Calculations on an In atom (neighbours O at 2.10, 2.11, 2.19, 2.26, 2.32 and 2.51 Å; nearest metal Ga at 3.22 Å; 4.41 Å from the defect) at interstitial H (charge 0; as H on metal; nearest metals Zn at 1.7 Å, Zn at 1.8 Å, Ga at 2.9 Å, Zn at 3.4 Å and Zn at 3.5 Å) in amorphous InGaZnO4 cooled from the melt at 3 K/ps with HSE06 on r2SCAN geometries (remark: a learned potential made the glass; this method's Ga and In couplings were 30 to 70% too small in two measured radicals; the isotropic part lacks core polarization; this form is never the stable one in HSE06) yield an isotropic hyperfine parameter a for In-115 of -87.8 MHz, a ¹¹⁵In HFCC (smallest-magnitude principal component) of -82.7 MHz, a ¹¹⁵In hyperfine interaction along the principal axis of second-strongest coupling of -89.8 MHz and a strongest principal hyperfine coupling to the indium-115 nucleus of -91.0 MHz.